First-principles data

* gas-phase oxidative addition Ru(cymene) + H2S → RuH(cymene)(SH), cymene: p-cymene: ωB97X-D3(BJ) (ωB97X-V for some structures) entropy change from separated reactants to the triplet-path TS at 298 K and 1 bar -143.1 J/(mol K), ΔZPVE from separated reactants to the transition state on the triplet PES 6.0 kJ mol⁻¹
* Si(110) with a SiO₂ interlayer beneath HfO₂, Si dangling bond (backed by three Si, a centre of the Pb family) with added H near the interface, at a depth of 0.6 Å in Si, measured from interface 4 between its lower (110) face and SiO₂: HSE (remark: one site in one model; a lower structure may be missing; this method missed its lab check) ΔE_rxn for passivation (ref. molecular H₂, EF at Si midgap, neg. = exothermic) -1.17 eV
* amorphous HfO₂ with 6.7 OH/nm², band of the Hf-Cl stretch of Cl bonded to Hf (mixed with the antisymmetric Hf-O stretch of OH bonded to two Hf; Hf-O stretch of OH bonded to two Hf; 2 modes per cell) at the reacting site before the step O-H* + O-HfCl3* → (O)2HfCl2* + HCl (earlier: HfCl4 binds at O-H and loses Cl as HCl), A_cell = 1.2 nm²: r2SCAN+rVV10 (remark: not checked against measurements; one small patch, and a learned potential made the glass; less sure, as it couples to atoms that were held) IR band intensity per simulation cell (electric field along the surface normal) 29 km/mol
* alpha-Al2O3 [R-3c], Sc on Al's site, charge +1, spin 1/2, about C1 symmetry, nucleus: O with 3 Al at 1.86 to 2.01 Å, with the most spin: HSE ¹⁷O hyperfine coupling (Axx + Ayy + Azz)/3 -46.9 MHz, ¹⁷O dipolar hyperfine coupling T (A∥ = a_iso + 2T) -96.9 MHz, ¹⁷O CQ -10.5 MHz, quadrupolar asymmetry parameter ηQ 0.25, spin density integrated over the atom's Voronoi cell 0.607 electrons, s-projected spin magnetization within the atom's PAW sphere 0.010 electrons
* β-silicon nitride, aluminum-carbon pair (Al_Si–C_Si), spin state with total moment 0 μB for defect charge -1 and 1 μB for defect charge -2: HISS (remark: the pair isn't bound at some charges; such values missed their lab check) vertical absorption energy for exciting an electron from the defect at charge -2 to the conduction band 3.01 eV, photon energy of vertical emission on hole capture at charge -2, if radiative 3.61 eV
* monoclinic-phase HfO₂(010) capacitor with W(110) electrodes and 5.6 excess O atoms per nm², Hf atom (bonded to 6 O at 2.06 to 2.25 Å and 1 H at 2.15 Å; bonded to the added H; 2.7 Å into the monoclinic HfO2(010) from the electrode's outer plane) at interstitial H (1.3 Å outside the electrode's outer plane) in a stack: PBEsol ΔSCF on r2SCAN geometries (remark: atoms' shifts narrowly missed their lab check; one small model of the interface; a final state screened by an electron from the metal, up to 1 eV under the poorly screened one; the oxide's binding energies are probably too high) ΔBE (Hf 4f, Fermi-referenced solid minus vacuum-referenced HfF₄ gas) -8.86 eV
* In at the (11-24)[1-100] symmetric tilt grain boundary in hcp Ru, substituting for Ru 2.6 Å from the boundary plane, one solute atom per 0.65 nm²: r²SCAN (remark: this method missed its lab check) dopant or impurity segregation energy, bulk Ru substitutional site as zero (negative if trapped) 0.13 eV
* one added water molecule (whole or as two hydroxyls) in amorphous In-Ga oxide (In:Ga = 2:1), charge 0, as two hydroxyls, with O bonded to Ga at 2.05 Å, In at 2.15 Å, In at 2.35 Å, and O bonded to Ga at 2.10 Å, In at 2.13 Å, In at 2.23 Å: r²SCAN (remark: a learned potential made the glass) harmonic frequency of the defect's highest localized mode with the host clamped 3279 cm⁻¹, ⟨q_Bader⟩ of those O atoms -1.30 e
* 4H-SiC [P63mc], Al on Si's site next to Si on C's site, 4H polytype, charge 0, spin 1/2, on the quasi-cubic site of C and the quasi-cubic site of Si, about C3v symmetry, nucleus: C with 4 Si at 1.87 to 1.90 Å, 3.2 Å from the atom with the most spin, mean of 3 alike: DD-PBE0 on HSE06 geometries ¹³C Fermi contact term a 11.2 MHz, axial component b of the carbon-13 hyperfine tensor (A∥ = a + 2b) 3.20 MHz, spin density integrated over the atom's Voronoi cell 0.031 electrons
* gas-phase dissociation NiH(iPr-amd)⁻ → Ni(iPr-amd)⁻ (rearranged) + H, iPr-amd: N,N'-diisopropylacetamidinato: ωB97M-V//ωB97X-D3(BJ) (remark: not checked against measurements; spin-contaminated; lacks the spin-orbit correction) reaction energy for dissociation at 0 K 3.28 eV
* pristine W(100), one impact of a neutral 25 eV He atom, normal incidence, impact parameter 1.45 Å to a topmost W and 1.35 Å to a second W 1.5 Å below the top, T = 0 K: r2SCAN molecular dynamics (remark: not checked against measurements; a longer run might end differently; one trajectory, not a mean) relaxed final depth of the retained He beneath the highest host atom (above = negative) 3.0 Å, distance from the He that stays to the nearest W atom (after relaxing) 1.83 Å, number of ruptured slab bonds left unhealed between the remaining atoms after relaxation 0.00
* cubic niobium nitride (NbN) [Fm3̄m, #225], relaxed [111] tensile loading at a fixed hydrostatic pressure of 4 GPa, with the pressurized crystal as the stress and strain reference: r²SCAN (remark: in r2SCAN the structure is unstable, or nearly so, even before it's strained) dilatation at 1% applied strain in tension 0.2 %, dilatation at 2.5% applied strain in tension 0.5 %, dilatation at 5% applied strain in tension 1.0 %, dilatation at 7.5% applied strain in tension 1.6 %, dilatation at 10% applied strain in tension 2.0 %, dilatation at 12.5% applied strain in tension 2.3 %